DFT results

Within r²SCAN+rVV10, a neutral Ga-on-Mn antisite in MnAu2Ga [Pmmm] (32-atom cell) is found to have a density of states within about 0.4 eV of the Fermi level of 0.362 states/eV per atom, a spin polarisation near the Fermi level of -3.96 %, a net spin moment of the cell of 4.046 μB and a largest spin moment on one atom of 4.232 μB.
Antimony incorporated on the selenium sublattice (next to 4 Hg) in ordered Mg₀.₂₅Hg₀.₇₅Se₀.₅Te₀.₅ [Pmm2] (1 in 8) was studied in r²SCAN+D4+SOC (remark: doubtful: it includes the strain energy of another functional's geometry), where its substitution energy equals 1.1 eV.
The neutral nickel vacancy in RhPtNiAl₃ [P4mm] (24-atom cell) was studied in r2SCAN meta-GGA, where its density of states within about 0.4 eV of the Fermi level equals 0.361 states/eV per atom.
Within GGA-PBEsol, CuWO4 [P21/c] (remark: not the ground state) is found to have a net moment of 0.1 μB per atom.
Within HSE06 hybrid DFT, the neutral gallium vacancy (site 4 of 6) in Ga₆P₃AsSb₂ [P3m1] (36-atom cell) (remark: doubtful: the moment doesn't fit the electron count, so bands are partly filled on this k-mesh) is found to have a theoretical gap between filled and empty levels of 0.000 eV, a net spin moment of the cell of 1.999 μB and a largest spin moment on one atom of 0.186 μB.
Within HSE06 hybrid DFT, Pb4SnSe2Te3 [C2/m] is found to have a mean electron mass of 0.18 electron masses.
ordered Ga₀.₂₅Al₀.₇₅As₀.₅Sb₀.₂₅P₀.₂₅ [Pm] was studied in WC, where its theoretical band gap equals 0.6 eV.
ordered Hg₀.₄Zn₀.₆Se₀.₂S₀.₄Te₀.₄ [Cm] was studied in GGA-PBEsol, where its energy of mixing from Hg2Zn3Se3Te2 and Hg2Zn3S3Te2 in the Cm structure equals 1.550 meV/atom.
Within HSE12s+SOC, Y₂CI₂ [P-3m1] is found to have a mean electron mass of 0.46 electron masses.
A (001)-oriented film of CuSn₂ (about 12 Å thick, with In for the outermost Sn) was studied in GGA-PBEsol, where its mean distance to the nearest neighbour equals 2.683 Å, its height between the outermost atoms equals 10.31 Å and its distance from a replaced site to the nearest atom of the rest of the film equals 2.841 Å.
A neutral Ge-on-Sn antisite (next to 4 Ge) in Sn3Ge12Si [Pm] (32-atom cell, from the pure elements) was studied in MACE-MPA-0 (machine-learned potential), where its defect formation energy equals -0.1 eV.
Zn₃SSeTe [Pm] was studied in GGA-PBEsol, where its theoretical widest gap near the Fermi level equals 0.923 eV and its theoretical gap between filled and empty levels equals 0.923 eV.
Within MACE-MPA-0 (machine-learned potential), the (110) surface of Ca₂AgIn [Fm-3m] (7.9 Å film) is found to have a surface energy of 0.5 J/m².
Copper incorporated on the zinc sublattice (next to 4 Al and 8 Zn) in Zn₃Al [P4/mmm] (1 in 24) was studied in r2SCAN meta-GGA, where its lattice constant a equals 2.768 Å, its lattice constant c equals 7.672 Å, its mean distance from the doped site to its 12 nearest neighbours equals 2.716 Å and its change in volume per atom equals -0.908 %.
Silicon incorporated on the arsenic sublattice (site 1 of 3) in AgGe₂As₃ [Cc] (1 in 18) was studied in r2SCAN meta-GGA, where its theoretical gap between filled and empty levels equals 0.000 eV.
Fe₂Pd₆Ag [C2/m] was studied in GGA-PBEsol, where its lowest optical phonon at the zone centre (negative if imaginary) equals 82.29 cm⁻¹.
Within PET-OMAD-S (machine-learned potential), the (110) surface of Y₅PtZn₄ [P4/mmm] (10.0 Å film) is found to have a surface energy of 1.0 J/m².
Neutral magnesium on the silver site (8-fold site) in Mg₂Sc₃Ag₃ [P-1] (32-atom cell, from the pure elements) was studied in GGA-PBEsol (remark: doubtful: it relaxed to a cell whose proportions differ from the given one's by over 8%), where its defect formation energy equals 0.6 eV.
Within r2SCAN meta-GGA, the (110) surface of MoCr [Pm-3m] (8.4 Å film) is found to have a mean distance to the nearest neighbour of 2.522 Å, a distance between the film's outermost nuclei of 6.344 Å and a shortest distance between two atoms of 2.469 Å.
The (11-20) surface of Fe₅Si [P-3m1] (7.9 Å film) was studied in HSE12s, where its net moment equals 2.4 μB per atom.
Ta3B2 [P4/mbm] was studied in SCAN, where its density of states within about 0.4 eV of the Fermi level equals 0.263 states/eV per atom.
A neutral Pt-on-Te antisite in PtSnTe [Pca21] (24-atom cell, from the pure elements) was studied in DFT-LDA (remark: doubtful: it includes the strain energy of another functional's geometry), where its defect formation energy equals 2.3 eV.
The neutral arsenic vacancy (site 1 of 4) in ordered Ga₀.₆Al₀.₄P₀.₂As₀.₈ [P1] (30-atom cell) was studied in r2SCAN meta-GGA (remark: doubtful: the moment doesn't fit the electron count, so bands are partly filled on this k-mesh), where its net spin moment of the cell equals 0.833 μB and its largest spin moment on one atom equals 0.099 μB.
Within r2SCAN meta-GGA, copper incorporated on the aluminum sublattice (6-fold site) in delta-Al₃Ni₂ [P-3m1] (1 in 18) is found to have a lattice constant a of 3.994 Å, a lattice constant c of 4.874 Å, a mean distance from the doped site to its 6 nearest neighbours of 2.426 Å and a change in volume per atom of -0.360 %.
Within GGA-PBEsol, CuCoAl [P-62m] is found to have a density of states within about 0.4 eV of the Fermi level of 0.709 states/eV per atom, a spin polarisation near the Fermi level of -29.89 % and a largest spin moment on one atom of 0.883 μB.
Fe₂CoGe [F-43m] was studied in GGA-PBEsol, where its energy of formation equals -0.2 eV per atom.
Within r²SCAN+rVV10, a 2D form of NbCr₂Se₆ [C2/m] (2 layers) is found to have a net moment of 0.6 μB per atom.
The (100) surface of IrPdGe [P4/nmm] (7.7 Å film) was studied in GGA-PBEsol, where its surface energy equals 1.6 J/m².
The (100) surface of LaY₂Sc₂ [P4/mbm] (9.1 Å film) was studied in r2SCAN meta-GGA, where its surface energy equals 1.0 J/m².
A (110)-oriented film of Ti₆C₅ (about 9 Å thick) was studied in HSE06 hybrid DFT, where its density of states within about 0.2 eV of the Fermi level equals 0.327 states/eV per atom.
Within DFT-LDA, the (0001) surface of Sc₄IrNi₂ [R-3m] (14.4 Å film) is found to have a density of states within about 0.2 eV of the Fermi level of 0.588 states/eV per atom.
Neutral indium on the arsenic site (site 2 of 2) in In₆P₂As₃Sb [P-4m2] (24-atom cell) was studied in r²SCAN+rVV10 (remark: doubtful: the moment doesn't fit the electron count, so bands are partly filled on this k-mesh), where its net spin moment of the cell equals 0.962 μB and its largest spin moment on one atom equals 0.144 μB.